Computed values

| Compound | Symmetry | Case | Functional | Remark | Result |
|---|---|---|---|---|---|
| B1 MgO | - | B substitutional on Mg, neutral charge state, spin S = 1/2, off-site relaxation of boron, concentration 1x10^20 cm^-3 | HSE06 (partly with r2SCAN force constants) + T-matrix and Boltzmann transport | the same calculation in r2SCAN missed its lab check; leaves out scattering by the defect's spin or reorientation | lattice thermal conductivity at 300 K (free paths limited by boundaries to 20 nm) 15.6 W/(m K); lattice thermal conductivity at 300 K (free paths limited by boundaries to 100 nm) 23.9 W/(m K); lattice thermal conductivity at 300 K (free paths limited by boundaries to 1000 nm) 32.3 W/(m K) |
| 4H-SiC | - | Gd substitutional on Si, 4H structure, k site of the Si sublattice, defect charge -1, phonon-carrier scattering excluded, isotropic average | PBEsol (partly with r2SCAN force constants) + T-matrix and Boltzmann transport | the same calculation in r2SCAN missed its lab check on dopants that give free carriers; the defect's scattering is probably a little low; from a small supercell, whose images affect the defect strongly | lattice thermal conductivity at 300 K (1e17 defects/cm³) 421 W/(m K); lattice thermal conductivity at 300 K (1e18 defects/cm³) 394 W/(m K); lattice thermal conductivity at 300 K (1e19 defects/cm³) 289 W/(m K); lattice thermal conductivity at 300 K (1e20 defects/cm³) 125 W/(m K) |
| Ga1 In1 O4 Zn1 | R3m | F in an interstitial position, ordered approximant, 1e20 defects/cc, each with charge -1, excl. free-carrier scattering, directional avg. | PBEsol (partly with r2SCAN force constants) + T-matrix and Boltzmann transport | the same calculation in r2SCAN missed its lab check on dopants that give free carriers; the defect's scattering is probably a little low; the real, disordered material conducts heat much less well | lattice thermal conductivity at 300 K (free paths limited by boundaries to 20 nm) 4.79 W/(m K); lattice thermal conductivity at 300 K (free paths limited by boundaries to 100 nm) 8.21 W/(m K); lattice thermal conductivity at 300 K (free paths limited by boundaries to 1000 nm) 13.8 W/(m K) |
| cubic BAs | F-43m | N in an interstitial position, q = +1, without phonon-carrier scattering | r2SCAN + T-matrix and Boltzmann transport | this method missed its lab check on dopants that give free carriers; rough, as an atom is too loosely held to be harmonic | lattice thermal conductivity at 300 K (1e17 defects/cm³) 1420 W/(m K); lattice thermal conductivity at 300 K (1e18 defects/cm³) 1200 W/(m K); lattice thermal conductivity at 300 K (1e19 defects/cm³) 532 W/(m K); lattice thermal conductivity at 300 K (1e20 defects/cm³) 138 W/(m K); lattice thermal conductivity at 300 K (1e21 defects/cm³) 46.1 W/(m K) |
| diamond cubic Si | Fd-3m | substitutional F, neutral charge state, 1 unpaired electron, off-site F, resembling a vacancy–interstitial pair | PBEsol (partly with r2SCAN force constants) + T-matrix and Boltzmann transport | the same calculation in r2SCAN missed its lab check; leaves out scattering by the defect's spin or reorientation; rough, as it's largely extrapolated to long waves; rough, as its spin state depends on the k-points; rough, as an atom is too loosely held to be harmonic | lattice thermal conductivity at 300 K (1e21 defects/cm³) 11.3 W/(m K) |
| C | Fd-3m | interstitial Mn, charge +1, no free-carrier scattering | r2SCAN + T-matrix and Boltzmann transport | this method missed its lab check on dopants that give free carriers; rough, as it's largely extrapolated to long waves; rough, as a distortion around the defect is nearly unstable | lattice thermal conductivity at 300 K (1e21 defects/cm³) 88.7 W/(m K) |
| β-Ga2O3 | C2/m | P on Ga's site, tetrahedral Ga site, charge +2, no free-carrier scattering, 1e20 defects/cm³, axes b < c < a | PBEsol (partly with r2SCAN force constants) + T-matrix and Boltzmann transport | the same calculation in r2SCAN missed its lab check on dopants that give free carriers; the defect's scattering is probably a little low | lattice thermal conductivity at 300 K (along a) 11.1 W/(m K); lattice thermal conductivity at 300 K (along b) 17.5 W/(m K); lattice thermal conductivity at 300 K (perpendicular to a and b) 14.5 W/(m K) |
| zinc-blende GaP | F-43m | In on Ga's site, neutral, 1e20 defects/cm³ | HSE06 (partly with r2SCAN force constants) + T-matrix and Boltzmann transport | the same calculation in r2SCAN missed its lab check | lattice thermal conductivity at 300 K (with only the defect's mass change) 66.2 W/(m K); lattice thermal conductivity at 300 K (with only the defect's force-constant change) 92.9 W/(m K) |
| w-AlN | - | Zn in an interstitial position, q = +2, defect density 1×10²⁰ cm⁻³, without phonon-carrier scattering | HSE06 (partly with r2SCAN force constants) + T-matrix and Boltzmann transport | the same calculation in r2SCAN missed its lab check on dopants that give free carriers; the defect's scattering is probably a little low | lattice thermal conductivity at 300 K (perpendicular to c) 125 W/(m K); lattice thermal conductivity at 300 K (along c) 112 W/(m K) |
| B4 ZnO | - | Sc substitutional on Zn, q = +1, defect density 1×10²⁰ cm⁻³, without phonon-carrier scattering, orientational average | r2SCAN + T-matrix and Boltzmann transport | this method missed its lab check on dopants that give free carriers | lattice thermal conductivity at 300 K (with only the defect's mass change) 46.7 W/(m K) |
| α-Al2O3 | R-3c | Sn on Al's site, charge -1, no free-carrier scattering, 1e20 defects/cm³, averaged over directions | PBEsol (partly with r2SCAN force constants) + T-matrix and Boltzmann transport | the same calculation in r2SCAN missed its lab check on dopants that give free carriers; the defect's scattering is probably a little low; may not be converged in the phonon mesh | lattice thermal conductivity at 300 K (free paths limited by boundaries to 20 nm) 9.98 W/(m K); lattice thermal conductivity at 300 K (free paths limited by boundaries to 100 nm) 14.8 W/(m K); lattice thermal conductivity at 300 K (free paths limited by boundaries to 1000 nm) 20.6 W/(m K) |
| Ge-I | - | substitutional Li, -3 charge state, Li relaxes to an interstitial-like position next to the vacated site, phonon scattering by free carriers not included | HSE06 (partly with r2SCAN force constants) + T-matrix and Boltzmann transport | the same calculation in r2SCAN missed its lab check on dopants that give free carriers; rough, as its electronic state depends on the k-points; rough, as an atom is too loosely held to be harmonic | lattice thermal conductivity at 300 K (1e17 defects/cm³) 66.2 W/(m K); lattice thermal conductivity at 300 K (1e18 defects/cm³) 64.1 W/(m K); lattice thermal conductivity at 300 K (1e19 defects/cm³) 51.3 W/(m K); lattice thermal conductivity at 300 K (1e20 defects/cm³) 24.6 W/(m K) |